{"compound": "InGa6P2As5", "space_group": "Imm2", "method": "DFT (r2SCAN)", "length of lattice vector a [Å]": 4.001, "lattice parameter b [Å]": 4.008, "lattice parameter c [Å]": 39.79}
{"compound": "LiAuP2", "space_group": "C2/m", "system": "Cd substituting for Au, 1 in 12", "method": "DFT (r2SCAN)", "length of lattice vector a [Å]": 9.171, "lattice parameter b [Å]": 3.253, "lattice parameter c [Å]": 5.676, "average bond length at the dopant site (2 nearest neighbors) [Å]": 2.472, "volume change per atom [%]": -0.387}
{"compound": "pyrite IrO₂", "system": "Se replacing Ir (Se_Ir), 1 out of 16", "method": "DFT (r2SCAN)", "length of lattice vector a [Å]": 4.889, "average bond length at the dopant site (6 nearest neighbors) [Å]": 2.042, "volume change per atom [%]": 0.530}
{"compound": "ScHfNi", "space_group": "Pnma", "method": "DFT (r2SCAN)", "length of lattice vector a [Å]": 6.425, "lattice parameter b [Å]": 4.502, "lattice parameter c [Å]": 7.665, "crystallographic density D_x [g/cm^3]": 8.452, "⟨d_NN⟩ [Å]": 2.506, "separation of the closest pair of atoms [Å]": 2.486}
{"compound": "MnAl", "space_group": "Pm3̄m, no. 221", "system": "Ge replacing Mn (Ge_Mn), 1 out of 16", "method": "DFT (PBEsol)", "length of lattice vector a [Å]": 2.926, "average bond length at the dopant site (8 nearest neighbors) [Å]": 2.629, "volume change per atom [%]": 1.333}
{"compound": "Mg₂ZrPt₃", "space_group": "P4/mmm, no. 123", "system": "Hf replacing Zr (Hf_Zr), 1 out of 4", "method": "DFT (r2SCAN)", "length of lattice vector a [Å]": 3.109, "lattice parameter c [Å]": 10.26, "average bond length at the dopant site (12 nearest neighbors) [Å]": 2.929, "volume change per atom [%]": 0.430}
{"compound": "Mg3ZnO4", "space_group": "Imm2", "method": "DFT (r2SCAN)", "length of lattice vector a [Å]": 3.482, "lattice parameter b [Å]": 16.92, "lattice parameter c [Å]": 6.014}
{"compound": "Zr6AlTe2", "space_group": "P31m", "method": "DFT (r2SCAN)", "length of lattice vector a [Å]": 7.597, "lattice parameter c [Å]": 3.983}
{"compound": "BaH₂SiP₄O₁₄", "space_group": "P1̄, no. 2", "system": "Ge replacing P (Ge_P) (site 2 of 2), 1 out of 8", "method": "hybrid DFT (HSE06)", "length of lattice vector a [Å]": 4.690, "lattice parameter b [Å]": 6.742, "lattice parameter c [Å]": 9.266, "average bond length at the dopant site (4 nearest neighbors) [Å]": 1.740, "volume change per atom [%]": 2.295}
{"compound": "Cr₂Mn₃Al", "space_group": "P4/mmm, no. 123", "system": "Cu replacing Cr (Cu_Cr), 1 out of 8", "method": "DFT (r2SCAN)", "remark": "doubtful", "length of lattice vector a [Å]": 3.071, "lattice parameter c [Å]": 8.997, "volume change per atom [%]": 26.05}
{"compound": "Au₁₂Ag₃Zn", "space_group": "P4/mmm, no. 123", "method": "DFT (r2SCAN)", "length of lattice vector a [Å]": 4.123, "lattice parameter c [Å]": 16.24}
{"compound": "CoAl₃", "space_group": "P1̄, no. 2", "method": "DFT (r2SCAN)", "length of lattice vector a [Å]": 4.050, "lattice parameter b [Å]": 7.430, "lattice parameter c [Å]": 8.664}
{"compound": "SnS2", "space_group": "I41/amd", "method": "DFT (PBEsol)", "length of lattice vector a [Å]": 7.330, "lattice parameter c [Å]": 10.35}
{"compound": "AgCu₂O₄", "space_group": "C2/c, no. 15", "system": "Zn replacing Cu (Zn_Cu), 1 out of 8", "method": "DFT (r2SCAN)", "length of lattice vector a [Å]": 7.722, "lattice parameter b [Å]": 10.21, "lattice parameter c [Å]": 5.481, "average bond length at the dopant site (4 nearest neighbors) [Å]": 1.958, "volume change per atom [%]": 0.542}
{"compound": "BaCu₃O₄", "space_group": "Cmmm, no. 65", "system": "Bi replacing Cu (Bi_Cu) (site 1 of 2), Bi doping level: 16.7%", "method": "DFT (PBEsol)", "length of lattice vector a [Å]": 5.646, "lattice parameter b [Å]": 11.06, "lattice parameter c [Å]": 3.938, "average bond length at the dopant site (4 nearest neighbors) [Å]": 2.219, "volume change per atom [%]": 4.528}
{"compound": "K₂PbZrSe₄", "space_group": "P2/m, no. 10", "system": "Ag replacing K (Ag_K) (site 1 of 2), 1 out of 8", "method": "DFT (r2SCAN)", "length of lattice vector a [Å]": 7.504, "lattice parameter b [Å]": 4.124, "lattice parameter c [Å]": 7.842, "average bond length at the dopant site (6 nearest neighbors) [Å]": 3.001, "volume change per atom [%]": -0.042}